Simulation summary

Ca₃PtGa₃Ge₂ (calcium platinum gallium germanide) [P-62m] was studied in r2SCAN, where its elastic constant C11 equals 119 GPa, its elastic constant C12 equals 38.2 GPa, its elastic constant C13 equals 47.0 GPa, its elastic constant C33 equals 150 GPa and its elastic constant C44 equals 64.8 GPa. Within r2SCAN, Sc4Ru2PtSn [R-3m] is found to have an average volume of scandium atoms by Bader partitioning of 10.4 Å3, an average volume of ruthenium atoms by Bader partitioning of 24.6 Å3, an average volume of platinum atoms by Bader partitioning of 26.3 Å3 and an average volume of tin atoms by Bader partitioning of 26.1 Å3.